First-principles data

## InAl7N8 in Cm, Sb on In's site, an ordered alloy
r²SCAN with HSE06 band edges results
most positive thermodynamically stable charge state: 2 e
lowest stable charge state: 0.00 e

## monoclinic zirconia, Li-on-Zr substitution
r²SCAN with HSE06 band edges results
most positive thermodynamically stable charge state: 1 e
lowest stable charge state: -3 e